DFT results

Q: What does transition-state theory on optB88-vdW//r²SCAN+rVV10 (no better than guessing on published processes) give for the initial uptake of (tert-butylimido)tris(dimethylamido)tantalum after the inhibitor aniline (100 Pa; a layer with a one-molecule gap in each cell wherever it stays) on clean W(110) surface versus an a-SiO₂ surface with 4.1 OH groups per nm² (precursor gas at 10 Pa) (remark: r2SCAN+rVV10 missed its lab check on sticking probabilities; first steps on ideal surfaces, not a film's selectivity; one patch of a glass that a learned potential made; the slab has a lower form; this approach missed its lab check on selectivity; uptake on W(110) may be too high)?
A: The log10[uptake rate on W(110) / uptake rate on SiO₂] at 150 °C is 0.0.